At the rev-vdW-DF2//r²SCAN+rVV10 level, the reaction GeH3CH3(g) → GeH2CH3* + H* (dissociative adsorption) at two bonded surface atoms (bare Si and bare Si) on otherwise H-covered Si(110) (1.25 nm² cell) (remark: not checked against measurements) shows an adsorption energy before reaction (negative if bound) of -0.52 eV and a reaction energy (from the separated reactants to the product) of -2.23 eV.